Calculated properties

Compound  System  Method  Remark  Result
bare (111) face of copper  reaction HfCp(NMe2)3 → Hf(C5H5)(NMe2)2* + NMe2* (HfCp(NMe2)3 = (cyclopentadienyl)tris(dimethylamido)hafnium), at a gas pressure of 10 Pa, in a 0.88 nm² simulation cell  transition-state theory on r²SCAN+rVV10  this method missed its lab check on sticking probabilities; crowded by its periodic images  log10(ν / s⁻¹) of the reaction out of the adsorbed state at 250 °C 12.0; log10 of the rate constant from the adsorbed state in s⁻¹ at 250 °C 6.2
amorphous Al2O3 with 7.2×10¹⁴ OH/cm²  reaction WF6 → WF5* + F* at a full inhibitor layer of aniline (bound by aniline + OH* → C6H6N* + H2O; 4.5 per nm²), less one molecule per cell,, at a gas pressure of 10 Pa, in a 1.11 nm² simulation cell  transition-state theory on r²SCAN+rVV10  not checked against measurements; an unconfirmed saddle; one patch of a glass that a learned potential made; the slab has a lower form; with estimated vibrations  log10(ν / s⁻¹) of the reaction out of the adsorbed state at 400 °C 12.9; log10 of the rate constant from the adsorbed state in s⁻¹ at 400 °C -0.1
amorphous SiO2 with 4.1×10¹⁴ OH/cm²  reaction O-H* + MoCl5 → O-MoCl4* + HCl at a full inhibitor layer of butyltrihydroxysilane (bound by Si(nBu)(OH)3 + H* → SiC4H11O2* + H2O; 2.8 per nm²), less one molecule per cell,, at a gas pressure of 10 Pa, in a 1.45 nm² simulation cell  transition-state theory on r²SCAN+rVV10  not checked against measurements; one patch of a glass that a learned potential made; the slab has a lower form; with estimated vibrations  log10(ν / s⁻¹) of the reaction out of the adsorbed state at 400 °C 13.2; log10 of the rate constant from the adsorbed state in s⁻¹ at 400 °C 3.5
TiN(100) (clean surface)  reaction [C5H7O2]* + MoOCl4 → Cl* + [C5H7O2]MoOCl3* at a full inhibitor layer of acetylacetone (enol) (bound by Hacac → C5H7O2* + ½ H2; 3.4 per nm²), at a gas pressure of 10 Pa, in a 1.78 nm² simulation cell  transition-state theory on r²SCAN+rVV10  not checked against measurements; each molecule is taken to wait as the bound ion; from a constrained structure, not a true saddle; its electronic state is in doubt; the adsorbed precursor is ionized, so this holds only at about one per cell; the top may be a constrained point on the way into the layer; with estimated vibrations  log10(ν / s⁻¹) of the reaction out of the adsorbed state at 400 °C 12.2; log10 of the rate constant from the adsorbed state in s⁻¹ at 400 °C -4.6
β-Si3N4(0001) with 6.0 OH and 6.0 NH per nm², carrying the product of Ru(dmbd)(CO)3 → Ru(dmbd)(CO)2* + CO  reaction Ru(dmbd)(CO)2* + H2 → RuH(CO)2(dmbd·H)*, at a gas pressure of 10 Pa, in a 1.50 nm² simulation cell  transition-state theory on r²SCAN+rVV10  not checked against measurements; a lower path may exist; the saddle may be that of another motion; the slab has a lower form  log10(ν / s⁻¹) of the reaction out of the adsorbed state at 250 °C 13.7; log10 of the rate constant from the adsorbed state in s⁻¹ at 250 °C 5.3
bare Ru(0001)  reaction HfCp(NMe2)3 → Hf(C5H5)(NMe2)2* + NMe2* (HfCp(NMe2)3 = (cyclopentadienyl)tris(dimethylamido)hafnium) at a full inhibitor layer of acetic acid (bound by AcOH → C2H3O2* + ½ H2; 7.6 per nm²), 1.57 nm² cell, gas at 10 Pa  transition-state theory on r²SCAN+rVV10  not checked against measurements; a structure isn't fully relaxed; a surface atom is drawn up, over an unknown barrier; from a constrained structure, not a true saddle; with estimated vibrations  log10(ν / s⁻¹) of the reaction out of the adsorbed state at 250 °C 8.4; log10 of the rate constant from the adsorbed state in s⁻¹ at 250 °C -60.1
bare W(110)  reaction HfCp(NMe2)3 → Hf(C5H5)(NMe2)2* + NMe2* (HfCp(NMe2)3 = (cyclopentadienyl)tris(dimethylamido)hafnium) at a full inhibitor layer of butylphosphonic acid (bound by BuPO3H2 → PC4H10O3* + ½ H2; 5.4 per nm²), less one molecule per cell,, 1.48 nm² cell, gas at 10 Pa  transition-state theory on r²SCAN+rVV10  not checked against measurements; a surface atom is drawn up, over an unknown barrier; from a constrained structure, not a true saddle; the inhibitors move aside, over an unknown barrier; the reference layer relaxed to a lower form; with estimated vibrations  log10(ν / s⁻¹) of the reaction out of the adsorbed state at 250 °C 8.2; log10 of the rate constant from the adsorbed state in s⁻¹ at 250 °C -87.5
amorphous WO3 with 4.1 OH/nm² (model of the native oxide on W)  reaction Ru(tmm)(CO)3 → C7H5O3Ru* + H* (by C-H scission; Ru(tmm)(CO)3 = tricarbonyl(trimethylenemethane)ruthenium), at a gas pressure of 10 Pa, in a 1.46 nm² simulation cell  transition-state theory on r²SCAN+rVV10  this method missed its lab check on sticking probabilities; one patch of a glass that a learned potential made; with estimated vibrations  log10(ν / s⁻¹) of the reaction out of the adsorbed state at 250 °C 12.6; log10 of the rate constant from the adsorbed state in s⁻¹ at 250 °C -5.2
amorphous HfO2 with 6.7×10¹⁴ OH/cm²  reaction OH* + CF3C2H4SH → C3H4F3S* + H2O, at a gas pressure of 10 Pa, in a 1.19 nm² simulation cell  transition-state theory on r²SCAN+rVV10  this method missed its lab check on sticking probabilities; one patch of a glass that a learned potential made; with estimated vibrations  log10(ν / s⁻¹) of the reaction out of the adsorbed state at 250 °C 13.6; log10 of the rate constant from the adsorbed state in s⁻¹ at 250 °C 12.9
amorphous Si2N2O functionalized with NH2 at 1.7/nm², OH at 3.4/nm² and NH at 3.4/nm²  reaction N-H* + PH2(tBu) → N-PH(tBu)* + H2 (PH2(tBu) = (tert-butyl)phosphine), at a gas pressure of 10 Pa, in a 1.18 nm² simulation cell  transition-state theory on r²SCAN+rVV10  this method missed its lab check on sticking probabilities; its edge-sharing tetrahedra may be unusually reactive; one patch of a glass that a learned potential made; the slab has a lower form; with estimated vibrations  log10(ν / s⁻¹) of the reaction out of the adsorbed state at 250 °C 11.5; log10 of the rate constant from the adsorbed state in s⁻¹ at 250 °C -10.5
bare (110) face of molybdenum  reaction [C4H9S]* + MoCp2H2 → H* + [C4H9S]MoH(C5H5)2 (MoCp2H2 = bis(cyclopentadienyl)dihydridomolybdenum) at a full inhibitor layer of butanethiol (bound by BuSH → C4H9S* + ½ H2; 5.9 per nm²), at a gas pressure of 10 Pa, in a 1.54 nm² simulation cell  transition-state theory on r²SCAN+rVV10  not checked against measurements; a higher saddle may lie on the way; from a constrained structure, not a true saddle; other bonds change too; the top may be a constrained point on the way into the layer; with estimated vibrations  log10(ν / s⁻¹) of the reaction out of the adsorbed state at 250 °C 11.9; log10 of the rate constant from the adsorbed state in s⁻¹ at 250 °C -36.4
Si0.5Ge0.5(100)-(2×1) slab with one H adsorbed on each atom of the surface dimers  reaction Si-H* + SiH3Me → Si-SiH2Me* + H2 (SiH3Me = methylsilane), at a gas pressure of 10 Pa, in a 1.22 nm² simulation cell  transition-state theory on r²SCAN+rVV10  this method missed its lab check on sticking probabilities; one random arrangement of the alloy; other bonds change too; with estimated vibrations  log10(ν / s⁻¹) of the reaction out of the adsorbed state at 250 °C 11.8; log10 of the rate constant from the adsorbed state in s⁻¹ at 250 °C -9.3